According to PBEsol, Ba5Bi2O2 (barium bismuth oxide) [P4/mmm, tetragonal] has a bulk modulus of 40 GPa.

According to MACE-MPA-0+D3(BJ) (machine-learned potential), Cd2TiO4 [C2/m] has a bulk modulus of 131 GPa.

At the PET-OMat-S (machine-learned potential) level, MgCd2Zn2Te5 (magnesium cadmium zinc telluride) [R3m, rhombohedral] shows a bulk modulus of 36 GPa.

According to PBEsol, TaNbCu2Si4 [P4mm] has a bulk modulus of 181 GPa.

According to MACE-MPA-0 (machine-learned potential), NaBa2TaO5 (sodium barium tantalum oxide) [Immm, orthorhombic] (remark: doubtful: the cell is unstable against strain in DFT) has a bulk modulus of 79 GPa.

At the MACE-MPA-0+D3(BJ) (machine-learned potential) level, ZnIn2SnN4 (zinc indium tin nitride) [I-42m, tetragonal] shows a bulk modulus of 139 GPa.

According to PET-MAD-S 1.6+D3(BJ) (machine-learned potential), CsRbAgCl7 (cesium rubidium silver chloride) [I-4m2, tetragonal] has a bulk modulus of 16 GPa.

At the PBEsol level, WPt2Cu intermetallic [Pmmm, orthorhombic] shows a bulk modulus of 278 GPa.

At the WC level, Au3VSe4 (gold vanadium selenide) [P-43m, cubic] shows a bulk modulus of 34 GPa.

At the PBEsol level, TiB [Pnma] shows a bulk modulus of 219 GPa.

At the PBEsol level, SrCaSi (strontium calcium silicide) [F-43m, cubic] shows a bulk modulus of 35 GPa.

At the PBEsol level, MgTiGa2 intermetallic [P4/mmm, tetragonal] shows a bulk modulus of 93 GPa.

At the SevenNet-0 (machine-learned potential) level, Sn5Ge3Si2 [R3m] shows a bulk modulus of 46 GPa.

At the PBEsol level, Pd4Ni [I4/mmm] shows a bulk modulus of 205 GPa.

At the PET-OMat-S (machine-learned potential) level, As2 Ca2 S1 Sr2 [I4/mmm, tetragonal] shows a bulk modulus of 40 GPa.

According to HSE06, Zr2VMo intermetallic [Fm-3m, cubic] (remark: not the ground state; doubtful) has a bulk modulus of 135 GPa.

According to PET-MAD-S 1.6 (machine-learned potential), Ta2V2C3 (tantalum vanadium carbide) [R3m, rhombohedral] has a bulk modulus of 242 GPa.

According to PET-OMAD-S (machine-learned potential), Cd3 Mg2 S1 Te4 [R3m, rhombohedral] has a bulk modulus of 41 GPa.

At the r2SCAN level, wurtzite-derived Mg2SbN3 [Cmc21, orthorhombic] shows a bulk modulus of 127 GPa.

At the PBEsol level, BaSr2Cu intermetallic [P4mm, tetragonal] shows a bulk modulus of 17 GPa.

According to PBEsol, Sc3Rh3Ge2Si [P-62m] has a bulk modulus of 160 GPa.

According to PET-MAD-S 1.6 (machine-learned potential), Sc5AgS8 (scandium silver sulfide) [F-43m, cubic] has a bulk modulus of 72 GPa.

At the PBEsol level, InGa2AlO6 (indium gallium aluminum oxide) [R-3, rhombohedral] shows a bulk modulus of 177 GPa.

In experiments on BaO (Fm-3m), the bulk modulus is 66.2 GPa (6-coordinated). At the r2SCAN level, rock-salt BaO [Fm-3m, cubic] shows a bulk modulus of 76 GPa.